DFT results

Zr2Ti2CN3 (R3m), +2.4% uniaxial strain along [0001], other dimensions held; r²SCAN; DOS near E_F (about ±0.2 eV) 0.350 states/eV per atom; strain energy E_s 8.903 meV per atom; uniaxial stress (tension positive) 10.97 GPa
ScNi2 (Fd-3m); PBEsol+SOC; computed band-gap energy 0.0 eV
hafnium dioxide (P4_2/nmc), +0.8% uniaxial strain parallel to [110]; r²SCAN; strain energy E_s 0.939 meV per atom; uniaxial stress (tension positive) 3.766 GPa
Sr2CuCrO3S (Pmmn), collinear uudd ordering; TASK; net spin moment 0.0 μ_B/atom
C16H4F10N4 (P-1); rev-vdW-DF2 (remark: doubtful); harmonic mean of the directional hole effective masses 2.943 m_e
Ni2GeSe4 (Fd-3m); DFT-LDA (remark: doubtful); modulus of rigidity (Hill average) 16.14 GPa; Young's modulus E in the Hill approximation 45.63 GPa; ν_H 0.414
Mn3Si (P63/mmc); PBEsol+DMFT (remark: not the ground state); maximum long-time d-shell magnetic moment in the paramagnetic phase 1.157 Bohr magnetons; instantaneous d-shell moment (maximum over sites) 2.249 Bohr magnetons; quasiparticle mass enhancement 2.607
Co5Ir (P4/mmm), -1.5% isotropic strain within the (001) plane; GGA-PBEsol; perpendicular strain ε_⊥ along the (001) normal 2.062 %
CrAsS2 (C2/m); GGA-PBEsol (remark: doubtful: it relaxed to a cell whose proportions differ from the given one's by over 8%); E_form -0.3 eV atom⁻¹
Sc6Ni2Ru3 (Immm); SOGGA; DOS near E_F (about ±0.4 eV) 0.537 states/eV per atom
LaYNi4Si4 (Cmmm); PET-OMat-S (machine-learned potential) (remark: without LO-TO splitting); maximum zone-center phonon frequency (no LO-TO splitting) 354 cm⁻¹
Nb4TiC3 (P6_3/mmc), at 4 GPa; PBEsol+DMFT; maximum long-time d-shell magnetic moment in the paramagnetic phase 0.347 Bohr magnetons; instantaneous d-shell moment (maximum over sites) 1.693 Bohr magnetons; quasiparticle mass enhancement 1.174
Cd5S3SeTe (R3m); GGA-PBEsol; E_form -0.4 eV atom⁻¹
TlPbCl3 (Pnma), on the lattice of TlPbBr3; r²SCAN (remark: doubtful: a control may not isolate what it is meant to, or may not be quite as described); harmonic mean of the directional hole effective masses 1.155 m_e
Ti2TaAl3 (Cmmm); optB88-vdW (remark: doubtful: it includes the strain energy of another functional's geometry); E_form -0.3 eV atom⁻¹
TaTiPtAl3 (P-3m1), P-3m1 order with 25% unlike pairs; GGA-PBEsol; V/N 15 A^3/atom